HSE06 hybrid DFT gives a neutral Au-on-Ge antisite defect (site 2 of 3) in Ca2Ir3AuGe4 [P-4m2, No. 115] (30-atom supercell, referenced to the pure elements) (remark: doubtful: it includes the strain energy of another functional's geometry) an E_form of 1.55 eV.
mBEEF gives a neutral vacancy on the Pd sublattice (12-fold site) in Pd5SnSe [P4/mmm, No. 123] (28-atom supercell, referenced to the pure elements) (remark: doubtful: it includes the strain energy of another functional's geometry) an E_form of 0.99 eV.
BEEF-vdW gives a neutral Nb-on-Ta antisite defect in TaNb4Mo5 [P4/mmm, No. 123] (40-atom supercell, referenced to the pure elements) (remark: doubtful: it includes the strain energy of another functional's geometry) an E_form of 0.13 eV.
HSE06 hybrid DFT predicts that a neutral W interstitial in HfWC [P31m, No. 157] (27-atom supercell, referenced to the pure elements) (remark: doubtful: it includes the strain energy of another functional's geometry) has an E_form of 7.29 eV.
PET-OMat-S (machine-learned potential) gives a neutral Mo-on-Hf antisite defect in HfMoFe4 [F-43m, No. 216] (24-atom supercell, referenced to the pure elements) an E_form of 0.58 eV.
HSE06 hybrid DFT predicts that a neutral Cd interstitial in Cd7HgS6Te2 [P3m1, No. 156] (48-atom supercell, referenced to the pure elements) (remark: doubtful: it includes the strain energy of another functional's geometry) has an E_form of 1.99 eV.
PET-OMat-S (machine-learned potential) gives a neutral vacancy on the Pd sublattice (site 2 of 4) in Pd7Cu3 [C2/m, No. 12] (30-atom supercell, Pd-rich conditions) an E_form of 1.34 eV.
DFT (PBEsol) gives neutral H in an interstitial position in Pt3In [C2/m, No. 12] (32-atom supercell, In-rich conditions) an E_form of 0.13 eV.